Computed values

At the optB86b-vdW on r2SCAN geometries level, Al diffusion via vacancies in TaN (tantalum(III) nitride) in P-6m2, #187 (N sublattice, paired with V_N, rich limits at the elemental references or the onset of spontaneous vacancy formation, other compounds not considered) (remark: the same calculation in r2SCAN missed its lab check; may not be converged with the cell's size; an upper bound; diffusion in real samples may be far faster) shows an activation energy of diffusion with equilibrium vacancies (Ta-rich) of 5.38 eV and an activation energy of diffusion with equilibrium vacancies (N-rich) of 8.05 eV. According to DFT (LDA), wurtzite AlN with Mg on 8.33% of the cation sites and Zr on 8.33% of the cation sites ((0001) film at 0% biaxial strain, one quasi-random Al40Mg4Zr4N48 cell, single domain) (remark: not checked against measurements) has a piezoelectric constant e33 of 2.10 C/m², a piezoelectric constant e31 of -0.74 C/m², a piezoelectric constant e15 of -0.37 C/m² and a piezoelectric constant e31,f of a clamped film of -1.62 C/m².